Simulation summary

Within revTPSS, PbSnSeTe [P4/mmm] (-3% biaxial strain in the (001) plane, other dimensions held) is found to have an E(ε) − E(0) of 25.41 meV atom⁻¹ and an average in-plane normal stress (+ tensile, − compressive) of -4.833 GPa.

Within MACE-MPA-0 (machine-learned potential), the Sc-Cu-Ag-Al compound Sc$_{4}$CuAgAl$_{2}$ [P4/mmm, no. 123] (ε$_{biax}$ = -2% in the (001) plane) is found to have an E(ε) − E(0) of 4.127 meV atom⁻¹ and an average in-plane normal stress (+ tensile, − compressive) of -1.593 GPa.

Within HSE06@PBE, CuAu-ordered Ga$_{0.5}$Al$_{0.5}$As is found to have a calculated E$_{g}$^dir of 2.016 eV.

TiC$_{3}$O$_{8}$ [Cmmm, no. 65] was studied in hybrid DFT (HSE06), where its calculated E$_{g}$^dir equals 2.298 eV.

Within MACE-MPA-0 (machine-learned potential), tungsten sulfide (WS$_{2}$) [Pnma, no. 62] is found to have an energy per atom referenced to the P42/mnm structure of 29.70 meV atom⁻¹.

the Au-Zr compound AuZr$_{2}$ [I4/mmm, no. 139] was studied in PW91, where its N(E) within ~0.2 eV of E$_{F}$ equals 0.528 states/eV per atom and its mean carrier speed at the Fermi energy equals 4.360 10⁵ m/s.

ordered Zr$_{0.5}$Ti$_{0.5}$ [Pm$\bar{3}$m, no. 221] was studied in DFT (r2SCAN), where its N(E) within ~0.2 eV of E$_{F}$ equals 2.127 states/eV per atom and its mean carrier speed at the Fermi energy equals 3.125 10⁵ m/s.

In experiments on unstrained Tl3SbS3 (R3m), the band gap is 1.8 eV. Tl$_{3}$SbS$_{3}$ [R3m, no. 160] (+0.75% strain applied along the [11$\bar{2}$0] axis) was studied in DFT (r2SCAN), where its calculated band gap equals 1.78 eV.